Crystal, Symmetry, System, Method, Result
AlBe2Ru2, P4/mbm, (100) facet, "RPA, on RPBE's structures", CO adsorption energy E_ads calculated within the random-phase approximation (RPA) -2.00 eV
GaGeTi6, P-6m2, "(0001) facet, sites: 1", "RPA, on RPBE's structures", CO adsorption energy E_ads calculated within the random-phase approximation (RPA) -2.08 eV
N4ScTi3, Cmmm, "(201) facet, sites: 1", "RPA, on RPBE's structures", CO adsorption energy E_ads calculated within the random-phase approximation (RPA) -0.36 eV
Ge3Zr5, P6_3/mcm, (10-10) facet, "RPA, on RPBE's structures", CO adsorption energy E_ads calculated within the random-phase approximation (RPA) -2.45 eV
hexagonal Pd2Ge, P-62m, "(0001) surface, sites: 2", "RPA, on RPBE's structures", CO adsorption energy E_ads calculated within the random-phase approximation (RPA) -0.81 eV
pyrophanite (MnO3Ti), -, "(0001) facet, sites: 1", "RPA, on RPBE's structures", CO adsorption energy E_ads calculated within the random-phase approximation (RPA) -0.05 eV; H2O adsorption energy E_ads calculated within the random-phase approximation (RPA) -0.70 eV; RPA adsorption energy difference (CO minus H2O) 0.65 eV
C49 Si2Zr, -, (010) facet, "RPA, on RPBE's structures", CO adsorption energy E_ads calculated within the random-phase approximation (RPA) -0.56 eV
Al2Mg2Ni7Pr, R-3m, (10-14) facet, "RPA, on RPBE's structures", CO adsorption energy E_ads calculated within the random-phase approximation (RPA) -1.44 eV